Task: estimate the DFT-HSE06 result for Cl on O's site in amorphous In-Ga-Zn oxide (In:Ga:Zn = 1:1:2) (remark: a learned potential made the glass; not checked against measurements; the sites that gave a value needn't be typical).
Answer: site-to-site standard deviation of the oxygen vacancy filling energy (from ½Cl2, charge 0 → +1, E_F at the conduction band minimum) 0.33 eV

Task: estimate the HISS result for a substitutional fluorine impurity (F_O) in an amorphous oxide of Ga and Zn in the atomic ratio 5:1 (remark: a learned potential made the glass; not checked against measurements; the sites that gave a value needn't be typical).
Answer: site-to-site standard deviation of the oxygen vacancy filling energy (from ½F2, charge 0 → +1, E_F at the conduction band minimum) 0.59 eV and site-to-site standard deviation of the oxygen vacancy filling energy (from ½F2, charge +2 → +1, E_F at the conduction band minimum) 0.55 eV

Q: What does DD-PBE0 give for a substitutional chlorine impurity (Cl_O) in an amorphous oxide of In and Zn in the atomic ratio 2:1 (remark: a learned potential made the glass; not checked against measurements; the sites that gave a value needn't be typical)?
A: The site-to-site standard deviation of the oxygen vacancy filling energy (from ½Cl2, charge 0 → +1, E_F at the conduction band minimum) is 0.27 eV.

Task: estimate the HSE06 (relaxed in HSE06) result for a substitutional chlorine impurity (Cl_O) in an amorphous oxide of In and Ga in the atomic ratio 1:5 (remark: a learned potential made the glass; not checked against measurements; the sites that gave a value needn't be typical).
Answer: site-to-site standard deviation of the oxygen vacancy filling energy (from ½Cl2, charge +2 → +1, E_F at the conduction band minimum) 0.71 eV